Simulation summary

HSE06@PBE run on Pb2GeSiO8 (space group C2/m), keeping the Sn2GeSiO8 lattice finished: calculated lowest direct bandgap = 2.707 eV
HSEsol run on GeSe, two-dimensional crystal, isotropic in-plane strain of +1% finished: calculated lowest direct bandgap = 1.317 eV
HSE06@PBE run on Ge2ZrO6 (space group Immm) finished: calculated lowest direct bandgap = 2.687 eV
WC run on CsAuCuCl3 (space group Ama2), -0.8% uniaxial strain parallel to [100] finished: calculated lowest direct bandgap = 1.218 eV
HSE06@PBE run on AgNO2 (space group Imm2) finished: calculated lowest direct bandgap = 3.292 eV
B3LYP run on HfSnSSe3 (space group P3m1), under an applied pressure of 4.5 GPa finished: calculated lowest direct bandgap = 2.273 eV
DFT (LDA) run on Pb3Zr2SnO9 (space group P4/mmm), under an applied pressure of 3 GPa finished: calculated lowest direct bandgap = 2.380 eV
DFT-HSE06 run on SnSiO4 (space group Cmmm) finished: calculated lowest direct bandgap = 4.024 eV
GFN1-xTB (tight binding) run on SiGe7 (space group P-43m), +0.8% biaxial strain in the (111) plane (remark: doubtful: the gap is so narrow that the bands may be crossed or inverted) finished: calculated lowest direct bandgap = 0.067 eV
HSEsol run on HfSnS4, sheet finished: calculated lowest direct bandgap = 1.900 eV
HSE06@PBE run on CdZnSeTe (space group P3m1) finished: calculated lowest direct bandgap = 1.559 eV
PBE0 run on Tl2RbBiI6 (space group Fm-3m), on the lattice of Cs2RbBiI6 finished: calculated lowest direct bandgap = 4.104 eV